First-principles data

ωB97M-V/SMD//B3LYP-D4 run on transition state in the aqueous cleavage of the Ge-Si bond of GeH(SiH3)2-SiH3 (a cluster model of SiGe) by HF2⁻ with NH4⁺, 3 further explicit waters, etchant at 1 mol/L, its parts already together, direct path with no adduct; at this point: Ge-F forms, Ge-Si breaks and H transfer finished: Ge-Si Wiberg bond order (bond to the leaving group) = 0.15, intrinsic atomic orbital charge on the central Ge = 0.43 e, intrinsic atomic orbital charge on the leaving Si = -0.01 e, Ge-F Wiberg bond order (forming bond) = 0.46
ωB97M-V/SMD//B3LYP-D4 run on second transition state for Ge–Si bond cleavage in Ge(OH)F2-SiH3 (SiGe cluster model) by HF in aqueous solution, 3 further explicit waters, etchant at 1 mol/L, associative path; at this point: Ge-Si breaks and H transfer finished: Ge-Si Wiberg bond order (bond to the leaving group) = 0.41, intrinsic atomic orbital charge on the central Ge = 1.65 e, intrinsic atomic orbital charge on the leaving Si = 0.56 e
ωB97M-V/SMD//B3LYP-D4 run on the intermediate in the aqueous oxidation of the Ge-Si bond of GeH2(OH)-SiH3 (a cluster model of SiGe) by H2O2 with HF, 3 further explicit waters, etchant at 1 mol/L, its parts already together, multistep oxidation; at this point: with the bond whole finished: Ge-Si Wiberg bond order (bond to the leaving group) = 0.58, intrinsic atomic orbital charge on the central Ge = 0.33 e, intrinsic atomic orbital charge on the leaving Si = 0.83 e
ωB97M-V/SMD//B3LYP-D4 run on the second transition state in the aqueous cleavage of the Ge-Si bond of Ge(SiH3)(OH)2-SiH3 (a cluster model of SiGe) by OH⁻, 6 further explicit waters, etchant at 1 mol/L, associative path; at this point: Ge-Si breaks finished: Ge-Si Wiberg bond order (bond to the leaving group) = 0.07, intrinsic atomic orbital charge on the central Ge = 1.29 e, intrinsic atomic orbital charge on the leaving Si = -0.30 e